Q: What does PET-OMat-S (machine-learned potential) give for dilithium peroxide (P-62m, no. 189) (6 GPa)?
A: The mean phonon thermal conductivity κph at a temperature of 300 K is 7.600 W/m-K, the phonon thermal conductivity κph in the plane normal to c at 300 K is 6.614 W/m-K, the c-axis phonon thermal conductivity κph at T = 300 K is 9.574 W/m-K and the average lattice thermal conductivity of the isotopically pure crystal at 300 K is 7.630 W/m-K.